## Ga4B2As5Sb in P3m1, No. 156
PBEsol results
c33: 181.3 GPa
c44: 39.20 GPa
νH: 0.254
theoretical Vickers hardness (Hv, empirical model): 6.940 GPa

## Nb2CuZn3 in P63/mmc, No. 194
PBEsol results
c33: 273.0 GPa
c44: 84.79 GPa
νH: 0.280
polycrystalline longitudinal elastic wave velocity vl: 5.647 km/s
isotropic aggregate VS: 3.121 km/s
Debye temperature (elastic): 427.9 K

## Ta2NbCo9 in R-3m, No. 166
PBEsol results
c33: 510.5 GPa
c44: 124.5 GPa
νH: 0.280
polycrystalline longitudinal elastic wave velocity vl: 6.233 km/s
isotropic aggregate VS: 3.443 km/s
Debye temperature (elastic): 505.4 K

## Mg3PdAl3Ge2 in P-62m, No. 189
HSE06 results
c33: 130.8 GPa
c44: 43.34 GPa
νH: 0.266
polycrystalline longitudinal elastic wave velocity vl: 5.801 km/s
isotropic aggregate VS: 3.274 km/s
Debye temperature (elastic): 416.8 K

## CaPd2Au4 in I4/mmm
PBEsol results
c33: 225.1 GPa
c44: 32.89 GPa
νH: 0.365
polycrystalline longitudinal elastic wave velocity vl: 3.729 km/s
isotropic aggregate VS: 1.720 km/s
Debye temperature (elastic): 220.1 K

## LaCoPoO6 in P312, No. 149
r2SCAN results
c33: 180.3 GPa
c44: 58.13 GPa
νH: 0.328
polycrystalline longitudinal elastic wave velocity vl: 5.662 km/s
isotropic aggregate VS: 2.867 km/s
Debye temperature (elastic): 400.6 K

## Zr8Au in I4/mmm
PBEsol results
c33: 110.8 GPa
c44: 46.05 GPa
νH: 0.400
polycrystalline longitudinal elastic wave velocity vl: 4.103 km/s
isotropic aggregate VS: 1.674 km/s
Debye temperature (elastic): 203.3 K

## HfZr3Sb2P2 in P3m1, No. 156
PBEsol results
c33: 209.3 GPa
c44: 122.3 GPa
νH: 0.259
polycrystalline longitudinal elastic wave velocity vl: 5.393 km/s
isotropic aggregate VS: 3.078 km/s
Debye temperature (elastic): 372.3 K